First-principles data

Task: estimate the r²SCAN+rVV10 result for Al-site Li (LiAl) in beta-Al2TiO5 (1 out of 12) (remark: doubtful: the moment doesn't fit the electron count, so bands are partly filled on this k-mesh).
Answer: theoretical widest band gap in the vicinity of the Fermi level 2.398 eV and theoretical energy gap between occupied and unoccupied states 0.000 eV

Q: What does evGW@r²SCAN give for O-site Si (SiO) in delafossite YCuO2 in R-3m (12.5% Si substitution)?
A: The theoretical widest band gap in the vicinity of the Fermi level is 1.124 eV and the theoretical energy gap between occupied and unoccupied states is 1.124 eV.
Experiment gives undoped YCuO2 (phase not stated) an optical gap of 3.5 eV.

Task: estimate the HSE06 hybrid DFT result for S-site O (OS) (4-fold site) in Mo3S4 in R-3 (1 out of 16) (remark: doubtful: the cell isn't fully relaxed).
Answer: theoretical widest band gap in the vicinity of the Fermi level 0.485 eV and theoretical energy gap between occupied and unoccupied states 0.000 eV
Experimentally, undoped Mo3S4 (Mo6PbS8 type, R-3) has a band gap of 0 eV (a metal, no gap).

Task: estimate the TASK result for B-site In (InB) (site 3 of 3) in AlBN2 in Imm2 (25% In substitution).
Answer: theoretical widest band gap in the vicinity of the Fermi level 2.224 eV and theoretical energy gap between occupied and unoccupied states 2.224 eV

Q: What does r2SCAN meta-GGA give for Na-site Ca (CaNa) in NaAgF4 in Fmmm (1 out of 4)?
A: The theoretical widest band gap in the vicinity of the Fermi level is 4.150 eV and the theoretical energy gap between occupied and unoccupied states is 0.000 eV.

Q: What does TPSS give for P substituting for In in wolframite-type InVO4 in P2/c (1 in 4)?
A: The theoretical widest band gap in the vicinity of the Fermi level is 2.073 eV and the theoretical energy gap between occupied and unoccupied states is 0.142 eV.

Task: estimate the HSE06 hybrid DFT result for Sb-site Se (SeSb) in InGa4As4Sb in Imm2 (1 out of 5).
Answer: theoretical widest band gap in the vicinity of the Fermi level 0.626 eV and theoretical energy gap between occupied and unoccupied states 0.000 eV

Q: What does HSE06 hybrid DFT give for a neutral Sb-on-As antisite (SbAs) (site 2 of 3) in Al7As3Sb4 in R3m (42-atom supercell)?
A: The theoretical widest band gap in the vicinity of the Fermi level is 1.129 eV and the theoretical energy gap between occupied and unoccupied states is 1.129 eV.

Task: estimate the DSH result for Re substituting for Hg in cinnabar (HgS) in P3221 (1 in 12) (remark: doubtful: the run may have ended in a false, metastable or unconverged electronic or spin state).
Answer: theoretical widest band gap in the vicinity of the Fermi level 0.246 eV and theoretical energy gap between occupied and unoccupied states 0.000 eV
In experiments on undoped HgS (red HgS, P3121), the band gap is 2.1 eV.

Task: estimate the DD-PBE0 result for NaAgIn2Te4 in I-4.
Answer: theoretical widest band gap in the vicinity of the Fermi level 1.350 eV and theoretical energy gap between occupied and unoccupied states 1.350 eV

Task: estimate the HSE06 hybrid DFT result for O-site P (PO) in Na2CdTiO4 in I-4 (1 out of 16) (remark: doubtful).
Answer: theoretical widest band gap in the vicinity of the Fermi level 1.632 eV

Q: What does GW (G0W0 from HSE06) give for 2H-BaNiO3?
A: The theoretical widest band gap in the vicinity of the Fermi level is 3.817 eV and the theoretical energy gap between occupied and unoccupied states is 3.817 eV.

Task: estimate the HSE06 hybrid DFT result for a neutral O vacancy defect (VO) (4-fold site) in KLa2TaO6 in R3 (30-atom supercell).
Answer: theoretical widest band gap in the vicinity of the Fermi level 3.562 eV and theoretical energy gap between occupied and unoccupied states 1.285 eV

Q: What does HSE06 hybrid DFT give for Nb substituting for Ga in hexagonal YGaO3 in P63cm (1 in 6)?
A: The theoretical widest band gap in the vicinity of the Fermi level is 2.285 eV and the theoretical energy gap between occupied and unoccupied states is 2.122 eV.

Task: estimate the HSE06 hybrid DFT result for a neutral Ca-on-Hf antisite (CaHf) in orthorhombic CaHfO3 in Pnma (40-atom supercell).
Answer: theoretical widest band gap in the vicinity of the Fermi level 5.481 eV, theoretical energy gap between occupied and unoccupied states 0.000 eV, net spin magnetic moment per cell 2 μ_B and highest spin moment of any atom 0.332 μ_B

Task: estimate the HSE06 hybrid DFT result for Si-site Bi (BiSi) in cubic CaSiO3 perovskite in Pm-3m (1 out of 8).
Answer: theoretical widest band gap in the vicinity of the Fermi level 3.548 eV, theoretical energy gap between occupied and unoccupied states 0.756 eV, net spin magnetic moment per cell 1 μ_B and highest spin moment of any atom 0.361 μ_B